oxygen vacancy after H addition in the near-interface region of Al2O3 (amorphous) on In2O3(001) (bixbyite), 5.2 Å into the amorphous Al2O3 from interface 1 by r2SCAN meta-GGA (remark: one site in one model; a nearby site is lower; a lower state of another sort isn't counted; a lower structure may be missing; the passivant doesn't stay bonded at the defect; includes a wider rearrangement of the stack; not checked against measurements) => binding energy (positive if bound) relative to interstitial H 4.9 Å into the amorphous Al2O3 (Fermi level at the VBM of bixbyite In2O3) 3.71 eV, binding energy (positive if bound) relative to interstitial H 4.9 Å into the amorphous Al2O3 (Fermi level at the CBM of bixbyite In2O3) 3.71 eV